At the DFT-PBE level, ZrPtGe in F-43m shows an E_f of -1.01 eV atom⁻¹.

At the DFT-r2SCAN level, ThIrH5 in Pmc21 shows an E_f of -0.39 eV atom⁻¹.